DFT results

amorphous SiO2 with 4.1 OH per nm², etch step (*O)2SiF2 + HCOOH(g) → (*O)SiF2(OCHO) + *OH (HCOOH breaking the Si-O back bond; once the site has reacted with 1 HF), at the Si that starts bonded to F at 1.57, F at 1.58, O at 1.60 and O at 1.61 Å, whose 1.61 Å bond breaks, 1.45 nm² cell by HSE06-D3(BJ)//r²SCAN+rVV10 with a CCSD(T) cluster correction (remark: not checked against measurements; one patch of a glass that a learned potential made; one site of one small amorphous model; the surface is metastable, as it has a lower form) -> reactant adsorption energy (negative if bound) -0.67 eV, relative energy of the product (separated reactants = 0) 0.16 eV
Si(110), with one H on each top Si atom, etch step (*Si)(*SiH)2SiH + HBr(g) → (*SiH)2SiHBr + *SiH (HBr breaking the Si-Si back bond), 1.25 nm² cell by HSE06-D3(BJ)//r²SCAN+rVV10 with a ωB97M-V cluster correction (remark: not checked against measurements) -> reactant adsorption energy (negative if bound) -0.15 eV, relative energy of the product (separated reactants = 0) -0.51 eV